Simulation summary

model 2 of the SiO2/Si3N4 interface, Si atom (bonded to 4 N at 1.68 to 1.76 Å; 5.5 Å into the amorphous Si3N4 from the interface) in a stack by PBEsol ΔSCF on HSE06 geometries (remark: atoms' shifts narrowly missed their lab check; one small model of the interface; the frozen core made Si's shifts 12% too large in test molecules) → Si 2p binding energy shift relative to the average inside the amorphous Si3N4 -0.26 eV, initial-state (IS) term of the Si 2p core-level shift (CLS) with the mean line inside the amorphous Si3N4 taken as zero -0.30 eV, final-state screening component of the Si 2p XPS shift from the mean line in the bulk-like region of the amorphous Si3N4 0.04 eV
amorphous SiO2 with 4.1 OH/nm², reaction [C6H4N3]* + Ru(EtCp)2 → EtCp* + [C6H4N3]Ru(EtCp) (Ru(EtCp)2 = bis(ethylcyclopentadienyl)ruthenium) at a full inhibitor layer of benzotriazole (bound by benzotriazole + OH* → C6H4N3* + H2O; 2.1 per nm²), 1.45 nm² cell by rev-vdW-DF2//r2SCAN+rVV10 (remark: not checked against measurements; one patch of a glass that a learned potential made; the slab has a lower form) → ΔE_rxn (separated reactants → separated products) 2.69 eV
SiHF3(ads) on TiSi2(021) (C49 structure, Si termination, a < c < b) by detailed balance with unit sticking on r2SCAN+rVV10//rev-vdW-DF2 (remark: the same calculation in rev-vdW-DF2 missed its lab check on binding energies) → common logarithm of the desorption rate coefficient k_des in s⁻¹ at 200 °C 13.2, common logarithm of the desorption rate coefficient k_des in s⁻¹ at 300 °C 13.4, common logarithm of the desorption rate coefficient k_des in s⁻¹ at 400 °C 13.5
monoclinic HfO2 in P21/c, point defect W_{Hf}, charge +2, atom: Hf with 7 O at 2.03 to 2.21 Å, 3.9 Å from the defect by r2SCAN ΔSCF (remark: such values missed their lab check, which had only other elements; the frozen core may make Hf's shifts 10 to 20% too large) → ΔBE(Hf 4f) vs. defect-free bulk 0.54 eV, Hf 4f initial-state CLS vs. defect-free bulk 0.55 eV, final-state term of the Hf 4f CLS (referenced to the defect-free bulk) -0.01 eV
diamond cubic Si, point defect C_{i} by r2SCAN with HSE06 band edges (remark: a lower state may be missing) → upper limit of the stable charge-state range 1 e
clean (0001) surface of ruthenium, reaction triazole → C2H2N3* + H* (by N-H scission; triazole = 1,2,4-triazole), 1.01 nm² cell by RPBE//r2SCAN+rVV10 (remark: r2SCAN+rVV10 missed its lab check on barriers) → transition-state energy relative to the adsorbed state 0.06 eV, transition-state energy referenced to the reactants at infinite separation 0.23 eV
SiH4* + Cl* → SiH3* + HCl* on Si-terminated tetragonal WSi2(112) by rev-vdW-DF2 → d(Si–H) at the transition state for the bond being cleaved 1.80 Å, H···Cl distance in the TS geometry (bond making) 1.72 Å, rigid-slab imaginary frequency at the first-order saddle point, given as a positive number 782 cm⁻¹, q_Bader(ads) at the TS -0.39 e, zero-point energy correction to the forward activation energy -0.09 eV
aqueous equilibrium [MoO2(C6H4O2)(OH)(H2O)]⁻ ⇌ [MoO3(C6H4O2)]²⁻ + H2O + H⁺, ligand, in any protonation state: catecholate by DLPNO-CCSD(T)/CBS//B3LYP-D4 plus ωB97M-V/SMD solvation with no outer waters and a literature proton hydration energy (remark: the same calculation in ωB97M-V/SMD missed its lab check; the method's mean absolute error on like measurements is 4.4 log units) → pK_a at 25 °C 7.9
CoSi2 in Fm-3m, freestanding 3.99-nm-thick (111)-oriented thin film, 39 atomic layers, both faces Si-terminated and cut 0.77 Å above the next Co layer, 300 K, current along [10-1] by r2SCAN (remark: not checked against measurements) → ballistic conductance per unit width at E − EF = -0.2 eV 41.9 G₀/nm, ballistic conductance per unit width at E − EF = -0.1 eV 39.6 G₀/nm, ballistic conductance per unit width at E − EF = +0.1 eV 37.0 G₀/nm, ballistic conductance per unit width at E − EF = +0.2 eV 34.1 G₀/nm
HI on Al-terminated Al3Ti(110) by detailed balance with unit sticking on r2SCAN+rVV10//rev-vdW-DF2 (remark: the same calculation in rev-vdW-DF2 missed its lab check on binding energies; some starts fell apart, so it may be short-lived) → common logarithm of the desorption rate coefficient k_des in s⁻¹ at 200 °C 11.9, common logarithm of the desorption rate coefficient k_des in s⁻¹ at 300 °C 12.2, common logarithm of the desorption rate coefficient k_des in s⁻¹ at 400 °C 12.5
Ga2O3 with an amorphous structure, Ga atom (bonded to 4 O; 3.45 Å from the defect) at an O vacancy holding one H (charge -1; as H on metal; the missing O was bonded to 3 Ga; nearest metals Ga at 1.1 Å, Ga at 1.6 Å, Ga at 2.5 Å, Ga at 3.1 Å and Ga at 3.4 Å) by r2SCAN (remark: not checked against measurements; a learned potential made the glass; metals trap two of the electrons, and in HSE06 such forms are almost never as stable as charge +1; without the cell's charged background, about 0.2 eV higher per unit of positive charge; with the core hole its sign may differ) → Ga 1s binding energy shift in the initial-state approximation, relative to the Ga mean in the pristine film -0.24 eV, initial-state Ga 1s core-level binding energy shift relative to the same atom in the defect-free structure -0.14 eV
gaseous RuFCl3, name: trichlorofluororuthenium by ωB97M-V without VV10//ωB97X-D3(BJ) (remark: a ground state's spin is unsure) → electric dipole moment 0.15 D